Calculated properties

r²SCAN ΔSCF on r²SCAN+rVV10 geometries predicts that a surface Hf atom (bonded to 6 O, and to N of the adsorbate; 1.9 Å below the adsorbate-free surface's top heavy atom) beside intact adsorbed Hf(NEtMe)4 on hydroxylated m-HfO2(-111) with 2.3 terminal OH, 2.3 bridging OH and 2.3 H2O per nm² (0.76 nm⁻² coverage) (remark: its lab check passed, but had no case like this; its calibration, in a metal, may not carry over; at best metastable, as a reacted form is lower; a bond of the surface opens; less sure for a transition metal in a compound) has a core-level Hf 4f7/2 binding energy (from the vacuum level of the adsorbate-free surface, calibrated to one measured line) of 20.96 eV. HSE06 ΔSCF on r²SCAN+rVV10 geometries gives a Hf atom (in C10H10ClHf; bonded to Cl and 10 C, and to O of the surface) of reacted HfCp2Cl2 (split into C10H10ClHf (on O) and Cl (on Zr)) on hydroxyl-covered monoclinic ZrO2(-111) with a bridging OH density of 4.5 × 10¹⁴ cm⁻² (0.75 nm⁻² coverage) (remark: its lab check passed, but had no case like this; its calibration, in a metal, may not carry over; other products may be lower; less sure for a transition metal in a compound) a core-level Hf 4f7/2 binding energy (from the vacuum level of the adsorbate-free surface, calibrated to one measured line) of 21.47 eV. r²SCAN ΔSCF on r²SCAN+rVV10 geometries predicts that a Hf atom (bonded to 4 N, and to O of the surface) of intact adsorbed Hf(NEt2)4 on a-Al2O3 (7.2 OH/nm²) (0.45 nm⁻² coverage) (remark: its lab check passed, but had no case like this; one small patch, and a learned potential made the glass; the surface is metastable, as it has a lower form; its calibration, in a metal, may not carry over; at best metastable, as a reacted form is lower; less sure for a transition metal in a compound) has a core-level Hf 4f7/2 binding energy (from the vacuum level of the adsorbate-free surface, calibrated to one measured line) of 19.53 eV.